| Compound | Space group | System | Method | Remark | Vertical photoluminescence energy for electron capture at charge +4 [eV] | Vertical optical ionization energy, electron to the conduction band, initial charge state +3 [eV] |
|---|---|---|---|---|---|---|
| monoclinic HfO2 | P2_1/c, no. 14 | substitutional arsenic impurity at the oxygen site, O sublattice position coordinated by 4 Hf atoms, mean separation 2.20 Å, total spin magnetization 1 μB (charge state +4), 0 μB (charge state +3) | r2SCAN | it has rearranged away from the named sites; one charge is never the lowest (negative U); such energies were too low in their lab check | 2.90 | 4.58 |